First-principles data

diamond cubic Si (space group Fd-3m), Ni on Si's site, charge -2, spin 1, about C3v symmetry, nucleus: Si with 1 Ni at 2.26 Å and 3 Si at 2.33 to 2.34 Å, 2.26 Å from the atom with the most spin by DFT-HSE06 (remark: rough, as it's sensitive to the k-mesh; the isotropic part lacks core polarization) => ²⁹Si isotropic hyperfine coupling constant 15.7 MHz, axial component b of the ²⁹Si hyperfine tensor (A∥ = a + 2b) -0.41 MHz